{"formula": "CsSc4Ir12Zn2Ge2", "sg": "I4/mmm", "xc": "r2SCAN meta-GGA", "crystal density [g/cc]": 13.21, "energy relative to the most stable decomposition products [meV/atom]": 87, "crystal binding energy relative to isolated atoms [eV atom⁻¹]": 5.93, "electronic DOS g(E_F) [per eV per atom]": 0.52}
{"formula": "TlAgS", "sg": "Pnma", "xc": "r2SCAN meta-GGA", "crystal density [g/cc]": 7.84, "energy relative to the most stable decomposition products [meV/atom]": 12, "crystal binding energy relative to isolated atoms [eV atom⁻¹]": 2.92}
{"formula": "BiCuCl4 (bismuth copper chloride)", "sg": "I41/a", "xc": "r2SCAN meta-GGA", "crystal density [g/cc]": 4.93, "energy relative to the most stable decomposition products [meV/atom]": 18, "crystal binding energy relative to isolated atoms [eV atom⁻¹]": 2.82}
{"formula": "Ba2Ir4Al18H (barium iridium aluminum hydride)", "sg": "Amm2", "case": "no spin", "xc": "r2SCAN meta-GGA", "crystal density [g/cc]": 5.41, "crystal binding energy relative to isolated atoms [eV atom⁻¹]": 4.59, "electronic DOS g(E_F) [per eV per atom]": 0.083}
{"formula": "Rh2InAl", "sg": "Fm-3m", "xc": "r2SCAN+rVV10", "crystal density [g/cc]": 9.76, "energy relative to the most stable decomposition products [meV/atom]": 88, "crystal binding energy relative to isolated atoms [eV atom⁻¹]": 5.26, "electronic DOS g(E_F) [per eV per atom]": 0.39}
{"formula": "Nb2MoB6 (niobium molybdenum boride)", "sg": "P6/mmm", "xc": "r2SCAN meta-GGA", "crystal density [g/cc]": 7.04, "energy relative to the most stable decomposition products [meV/atom]": 70, "crystal binding energy relative to isolated atoms [eV atom⁻¹]": 6.78, "electronic DOS g(E_F) [per eV per atom]": 0.32}
{"formula": "Ti19N20 (titanium nitride)", "sg": "P-1", "xc": "r2SCAN meta-GGA", "crystal density [g/cc]": 5.25, "energy relative to the most stable decomposition products [meV/atom]": -4, "crystal binding energy relative to isolated atoms [eV atom⁻¹]": 6.65, "electronic DOS g(E_F) [per eV per atom]": 0.36}
{"formula": "intermetallic MgNi2", "sg": "P63/mmc", "xc": "r2SCAN meta-GGA", "crystal density [g/cc]": 6.11, "energy relative to the most stable decomposition products [meV/atom]": -62, "crystal binding energy relative to isolated atoms [eV atom⁻¹]": 3.84, "electronic DOS g(E_F) [per eV per atom]": 1.05}
{"formula": "intermetallic PdBi3", "sg": "I4/mmm", "xc": "DFT-LDA", "crystal density [g/cc]": 11.14, "energy relative to the most stable decomposition products [meV/atom]": 50, "electronic DOS g(E_F) [per eV per atom]": 0.39}
{"formula": "Ti2Ba3O5Br2", "sg": "I4/mmm", "xc": "r2SCAN+rVV10", "crystal density [g/cc]": 5.71, "energy relative to the most stable decomposition products [meV/atom]": 73, "crystal binding energy relative to isolated atoms [eV atom⁻¹]": 5.83, "electronic DOS g(E_F) [per eV per atom]": 0.16}
{"formula": "fluorite-type CoSi2", "sg": "Fm-3m", "case": "no spin", "xc": "r2SCAN meta-GGA", "crystal density [g/cc]": 5.09, "crystal binding energy relative to isolated atoms [eV atom⁻¹]": 5.09, "electronic DOS g(E_F) [per eV per atom]": 0.318, "lab value": "CoSi2 (Fm-3m): cohesive energy 4.931 eV per atom (latent heat of sublimation); CoSi2 (cubic, Fm-3m): density 4.9 g/cm³ (298 K)"}
{"formula": "AlNb3P6O24", "sg": "R3", "xc": "r2SCAN meta-GGA", "crystal density [g/cc]": 3.09, "energy relative to the most stable decomposition products [meV/atom]": -22, "crystal binding energy relative to isolated atoms [eV atom⁻¹]": 5.94}
{"formula": "RbMoS2 (rubidium molybdenum sulfide)", "sg": "P21/m", "xc": "r2SCAN meta-GGA", "crystal density [g/cc]": 4.64, "energy relative to the most stable decomposition products [meV/atom]": 126, "crystal binding energy relative to isolated atoms [eV atom⁻¹]": 4.03}
{"formula": "intermetallic TiSn3", "sg": "P42/mnm", "xc": "r2SCAN meta-GGA", "crystal density [g/cc]": 6.69, "energy relative to the most stable decomposition products [meV/atom]": 83, "electronic DOS g(E_F) [per eV per atom]": 0.34}
{"formula": "Cu3In", "sg": "P63/mmc", "xc": "r2SCAN meta-GGA", "crystal density [g/cc]": 9.16, "energy relative to the most stable decomposition products [meV/atom]": 21, "crystal binding energy relative to isolated atoms [eV atom⁻¹]": 3.53, "electronic DOS g(E_F) [per eV per atom]": 0.32}
{"formula": "Sc37Si30S7", "sg": "C2/m", "xc": "r2SCAN meta-GGA", "crystal density [g/cc]": 3.24, "energy relative to the most stable decomposition products [meV/atom]": 55, "crystal binding energy relative to isolated atoms [eV atom⁻¹]": 5.24, "electronic DOS g(E_F) [per eV per atom]": 0.49}
{"formula": "ScMg4Rh4Ga", "sg": "R-3m", "xc": "r2SCAN meta-GGA", "crystal density [g/cc]": 6.68, "crystal binding energy relative to isolated atoms [eV atom⁻¹]": 4.12, "electronic DOS g(E_F) [per eV per atom]": 0.545}
{"formula": "NaGdTiO4 (sodium gadolinium titanium oxide)", "sg": "Pbcm", "xc": "r2SCAN meta-GGA", "crystal density [g/cc]": 5.49, "energy relative to the most stable decomposition products [meV/atom]": 13, "crystal binding energy relative to isolated atoms [eV atom⁻¹]": 6.24}
{"formula": "Y6MoO12", "sg": "R-3", "xc": "r2SCAN meta-GGA", "crystal density [g/cc]": 5.33, "energy relative to the most stable decomposition products [meV/atom]": -1, "crystal binding energy relative to isolated atoms [eV atom⁻¹]": 6.95}
{"formula": "VNa2Si2O7", "sg": "C2/c", "xc": "r2SCAN+U", "crystal density [g/cc]": 3.33, "energy relative to the most stable decomposition products [meV/atom]": 40}
{"formula": "InTa4Se8 (indium tantalum selenide)", "sg": "R3m", "xc": "r2SCAN meta-GGA", "crystal density [g/cc]": 8.22, "energy relative to the most stable decomposition products [meV/atom]": 10, "crystal binding energy relative to isolated atoms [eV atom⁻¹]": 5.05}
{"formula": "AsO2", "sg": "Pna21", "xc": "r2SCAN+rVV10", "crystal density [g/cc]": 5.67, "energy relative to the most stable decomposition products [meV/atom]": 69, "crystal binding energy relative to isolated atoms [eV atom⁻¹]": 4.13}
{"formula": "ordered Ba0.5Sr0.5Cu", "sg": "Pmmn", "xc": "r2SCAN meta-GGA", "crystal density [g/cc]": 4.58, "energy relative to the most stable decomposition products [meV/atom]": 47, "crystal binding energy relative to isolated atoms [eV atom⁻¹]": 2.92, "electronic DOS g(E_F) [per eV per atom]": 0.52}
{"formula": "SnWO4", "sg": "Pnna", "xc": "r2SCAN meta-GGA", "crystal density [g/cc]": 7.36, "energy relative to the most stable decomposition products [meV/atom]": 2, "crystal binding energy relative to isolated atoms [eV atom⁻¹]": 5.79}